First-principles data

Formula	Symmetry	Method	Result
Pd6MgSi4	P-6m2, no. 187	r²SCAN	mean Bader atomic volume of magnesium 6.3 Å3; mean Bader atomic volume of palladium 17.6 Å3; mean Bader atomic volume of silicon 13.1 Å3
V2CsI8	P-1, no. 2	r2SCAN+U+rVV10	mean Bader atomic volume of cesium 41.3 Å3; mean Bader atomic volume of vanadium 12.7 Å3; mean Bader atomic volume of iodine 49.5 Å3
MgCa4Ba3	P4/mmm, no. 123	r²SCAN	mean Bader atomic volume of barium 48.0 Å3; mean Bader atomic volume of calcium 46.3 Å3; mean Bader atomic volume of magnesium 58.7 Å3
CoMn3	P-1, no. 2	r²SCAN	mean Bader atomic volume of manganese 12.7 Å3; mean Bader atomic volume of cobalt 13.9 Å3
MnMgO2	R-3m, no. 166	r2SCAN+U	mean Bader atomic volume of magnesium 4.6 Å3; mean Bader atomic volume of manganese 9.4 Å3; mean Bader atomic volume of oxygen 13.3 Å3
Sc6Ge2PS3	C2/m, no. 12	r²SCAN	mean Bader atomic volume of scandium 11.0 Å3; mean Bader atomic volume of germanium 28.9 Å3; mean Bader atomic volume of phosphorus 27.3 Å3; mean Bader atomic volume of sulfur 26.1 Å3
HgMnIO6	C2	r²SCAN	mean Bader atomic volume of mercury 18.3 Å3; mean Bader atomic volume of manganese 7.9 Å3; mean Bader atomic volume of iodine 8.7 Å3; mean Bader atomic volume of oxygen 13.3 Å3
CdLaNaTe3	Cmcm, no. 63	r2SCAN+rVV10	mean Bader atomic volume of sodium 11.5 Å3; mean Bader atomic volume of lanthanum 23.4 Å3; mean Bader atomic volume of cadmium 22.6 Å3; mean Bader atomic volume of tellurium 48.0 Å3
SrPtAsO6	P312	r²SCAN	mean Bader atomic volume of strontium 17.7 Å3; mean Bader atomic volume of platinum 12.2 Å3; mean Bader atomic volume of arsenic 6.0 Å3; mean Bader atomic volume of oxygen 14.1 Å3
TlFe13Pr6	I4/mcm, no. 140	r²SCAN	mean Bader atomic volume of praseodymium 26.0 Å3; mean Bader atomic volume of iron 15.2 Å3; mean Bader atomic volume of thallium 42.4 Å3
VSbF5	C2/c, no. 15	r2SCAN+U	mean Bader atomic volume of vanadium 10.7 Å3; mean Bader atomic volume of antimony 18.7 Å3; mean Bader atomic volume of fluorine 15.4 Å3
SrAg4Ga2	P42/mnm	r²SCAN	mean Bader atomic volume of strontium 19.3 Å3; mean Bader atomic volume of silver 20.9 Å3; mean Bader atomic volume of gallium 18.9 Å3
ZnSc3N	Cmcm, no. 63	r²SCAN	mean Bader atomic volume of scandium 12.9 Å3; mean Bader atomic volume of zinc 30.8 Å3; mean Bader atomic volume of nitrogen 15.1 Å3
Ti3Ta	Pmm2	r²SCAN	mean Bader atomic volume of titanium 14.5 Å3; mean Bader atomic volume of tantalum 26.9 Å3
Cd(NO3)(OH)·H2O	Pbca, no. 61	r2SCAN+rVV10	mean Bader atomic volume of cadmium 14.7 Å3; mean Bader atomic volume of nitrogen 5.7 Å3; mean Bader atomic volume of hydrogen 1.8 Å3; mean Bader atomic volume of oxygen 14.9 Å3
LaPt10Bi	Pmmm	r²SCAN	mean Bader atomic volume of lanthanum 19.8 Å3; mean Bader atomic volume of platinum 18.1 Å3; mean Bader atomic volume of bismuth 21.5 Å3
Pt4MoTi5	P4/mmm, no. 123	r²SCAN	mean Bader atomic volume of titanium 9.8 Å3; mean Bader atomic volume of molybdenum 20.5 Å3; mean Bader atomic volume of platinum 21.9 Å3
Ga2Zn8Ag	C2/m, no. 12	r²SCAN	mean Bader atomic volume of silver 18.2 Å3; mean Bader atomic volume of zinc 14.6 Å3; mean Bader atomic volume of gallium 16.9 Å3
Ca3Ni6PtB2	R-3m	r²SCAN	mean Bader atomic volume of calcium 12.5 Å3; mean Bader atomic volume of nickel 14.2 Å3; mean Bader atomic volume of platinum 24.5 Å3; mean Bader atomic volume of boron 8.0 Å3
ZnPd4Y5	P4/mmm, no. 123	r²SCAN	mean Bader atomic volume of yttrium 15.9 Å3; mean Bader atomic volume of palladium 27.7 Å3; mean Bader atomic volume of zinc 26.2 Å3
Al4ZnCu5	P4/mmm, no. 123	r²SCAN	mean Bader atomic volume of copper 16.9 Å3; mean Bader atomic volume of zinc 12.3 Å3; mean Bader atomic volume of aluminum 7.7 Å3
Cs2As3	Fmmm, no. 69	r2SCAN+rVV10	mean Bader atomic volume of cesium 40.8 Å3; mean Bader atomic volume of arsenic 36.3 Å3
GaHgSeBr	P3m1, no. 156	r2SCAN+rVV10	mean Bader atomic volume of mercury 37.2 Å3; mean Bader atomic volume of gallium 13.9 Å3; mean Bader atomic volume of selenium 30.2 Å3; mean Bader atomic volume of bromine 33.6 Å3
ordered Rb1.5Li0.5PuO3	C2/m, no. 12	r2SCAN+U	mean Bader atomic volume of rubidium 23.4 Å3; mean Bader atomic volume of lithium 4.0 Å3; mean Bader atomic volume of plutonium 16.8 Å3; mean Bader atomic volume of oxygen 16.9 Å3
SrAg2Zn	Cmcm	r²SCAN	mean Bader atomic volume of strontium 20.6 Å3; mean Bader atomic volume of silver 27.4 Å3; mean Bader atomic volume of zinc 19.3 Å3
GaRh2Sr	R-3m, no. 166	r²SCAN	mean Bader atomic volume of strontium 17.3 Å3; mean Bader atomic volume of rhodium 20.9 Å3; mean Bader atomic volume of gallium 14.3 Å3
ordered MgW0.5Mo0.5N2	P-6m2, no. 187	r²SCAN	mean Bader atomic volume of magnesium 4.4 Å3; mean Bader atomic volume of tungsten 10.8 Å3; mean Bader atomic volume of molybdenum 10.6 Å3; mean Bader atomic volume of nitrogen 11.8 Å3
Ni3Mn2CrP6O24	P1, no. 1	r2SCAN+U	mean Bader atomic volume of nickel 8.1 Å3; mean Bader atomic volume of manganese 9.2 Å3; mean Bader atomic volume of chromium 6.9 Å3; mean Bader atomic volume of phosphorus 2.9 Å3; mean Bader atomic volume of oxygen 14.6 Å3
C10H8CdCl2I2N2	P21/c, no. 14	r2SCAN+rVV10	mean Bader atomic volume of nitrogen 14.4 Å3; mean Bader atomic volume of hydrogen 6.4 Å3; mean Bader atomic volume of cadmium 17.4 Å3; mean Bader atomic volume of carbon 10.8 Å3; mean Bader atomic volume of iodine 45.8 Å3; mean Bader atomic volume of chlorine 33.0 Å3
KRbSiSeS2	C2/m, no. 12	r2SCAN+rVV10	mean Bader atomic volume of rubidium 28.7 Å3; mean Bader atomic volume of potassium 21.9 Å3; mean Bader atomic volume of silicon 6.7 Å3; mean Bader atomic volume of selenium 43.2 Å3; mean Bader atomic volume of sulfur 36.1 Å3
La2RhPd3Ga4	P-4m2	r²SCAN	mean Bader atomic volume of lanthanum 21.8 Å3; mean Bader atomic volume of rhodium 20.9 Å3; mean Bader atomic volume of palladium 21.8 Å3; mean Bader atomic volume of gallium 15.8 Å3
Pt2CoW	I4/mmm, no. 139	r²SCAN	mean Bader atomic volume of tungsten 13.3 Å3; mean Bader atomic volume of cobalt 10.4 Å3; mean Bader atomic volume of platinum 16.6 Å3